{"formula": "ScInAlN3", "sg": "Cm", "xc": "mBJ", "calculated band gap Eg [eV]": 2.50}
{"formula": "Ga2TeSe", "sg": "P-6m2, hexagonal", "xc": "r²SCAN+D4", "compression modulus [GPa]": 27}
{"formula": "FeLiP", "sg": "P4/nmm, tetragonal", "case": "(100) face, slab thickness = 7.3 Å", "xc": "r2SCAN meta-GGA", "remark": "doubtful: it includes the strain energy of another functional's geometry", "surface energy σ [J/m^2]": 1.78}
{"formula": "WSi3C4", "sg": "P3m1, trigonal", "case": "(11-20) face, slab thickness = 6.2 Å", "xc": "r²SCAN+SOC", "remark": "doubtful: it includes the strain energy of another functional's geometry", "surface energy σ [J/m^2]": 2.41}
{"formula": "ordered chalcopyrite zinc tin diphosphide", "case": "(110) face, slab thickness = 7.9 Å", "xc": "vdW-DF-cx", "surface energy σ [J/m^2]": 0.91}
{"formula": "lead sulphide", "case": "sheet", "xc": "DFT-LDA", "remark": "doubtful", "electron affinity [eV]": 5.09}
{"formula": "2H-tungsten(IV) telluride", "case": "sheet, 2 ML", "xc": "HSE06@PBE", "ionization potential (IP) [eV]": 4.77}
{"formula": "Ge7Si", "sg": "R3", "case": "neutral Ge vacancy (site 2 of 3), 32-atom cell", "xc": "GGA-PBEsol", "remark": "doubtful", "density of states within about 0.4 eV of the Fermi energy [states/eV per atom]": 0.220}
{"formula": "Si2Ge3C3", "sg": "R3m, rhombohedral", "xc": "PBE0", "remark": "doubtful: it includes the strain energy of another functional's geometry", "enthalpy of mixing ΔH_mix from the P-43m end members Si5C3 and Ge5C3 [meV/atom]": 42.35}
{"formula": "GaNiTi", "sg": "P-62m, hexagonal", "case": "(10-10) face, slab thickness = 17.4 Å", "xc": "r2SCAN meta-GGA", "electron work function [eV]": 4.31}
{"formula": "ZrSSe", "sg": "P-3m1, trigonal", "case": "sheet, layer number N = 1", "xc": "r2SCAN meta-GGA", "remark": "doubtful", "electron affinity [eV]": 5.13}
{"formula": "InSc4N5", "sg": "R-3m, rhombohedral", "case": "neutral In_Sc (site 2 of 2), simulation box of 30 atoms", "xc": "HSEsol", "calculated maximum gap around the Fermi energy [eV]": 1.627, "calculated highest occupied to lowest unoccupied eigenvalue gap [eV]": 1.627}
{"formula": "GeSiO4", "sg": "C2221", "case": "neutral F interstitial, 24-atom cell, from the pure elements", "xc": "GGA-PBE", "ΔEf [eV]": 0.45}
{"formula": "Sn5SiGe6", "sg": "P31m, trigonal", "xc": "GGA-PBEsol", "E_form [eV/atom]": 0.05}
{"formula": "rutile VO2", "sg": "P42/mnm", "case": "(100) surface, 4.5 Å film", "xc": "GGA-PBEsol", "surface energy σ [J/m^2]": 0.83}
{"formula": "Sb4Se3Te3", "sg": "Pmn2_1, orthorhombic", "xc": "PBE+D3(BJ)", "E_form [eV/atom]": -0.16}
{"formula": "C14 YMg2", "sg": "P6_3/mmc, hexagonal", "case": "neutral V_Y, Y-rich limit, 36-atom supercell", "xc": "MACE-MPA-0 (machine-learned potential)", "ΔEf [eV]": 1.82}
{"formula": "KSr2AsI2", "sg": "P-6m2", "xc": "HSE06@PBE", "calculated smallest direct gap [eV]": 1.696}
{"formula": "MoSSe", "sg": "P-3m1", "case": "sheet, 4 layers", "xc": "optB88-vdW", "ionization potential (IP) [eV]": 5.63}
{"formula": "La4AlGa3O12", "sg": "R-3", "xc": "PBE+D3", "hole effective mass (harmonic mean over directions) [m_0]": 1.708}
{"formula": "ilmenite-type ZnTiO3", "sg": "R-3", "case": "(0001) surface, 4.7 Å film", "expt.": "bulk ZnTiO3 (R-3): band gap 3.1 eV", "xc": "GGA-PBE", "calculated band gap Eg [eV]": 2.83}
{"formula": "WTiO5", "sg": "Pmn2_1, orthorhombic", "case": "(100) face, slab thickness = 7.6 Å", "xc": "r2SCAN meta-GGA", "electron affinity [eV]": 4.72}
{"formula": "AlBN2", "sg": "P3m1, trigonal", "case": "(11-20) face, slab thickness = 7.1 Å", "xc": "r2SCAN meta-GGA", "remark": "doubtful: it includes the strain energy of another functional's geometry", "surface energy σ [J/m^2]": 1.21}
{"formula": "Hf5Si3", "sg": "P6_3/mcm, hexagonal", "case": "neutral V_Si, Si-rich limit, 32-atom supercell", "xc": "PET-OMat-S (machine-learned potential)", "ΔEf [eV]": 3.45}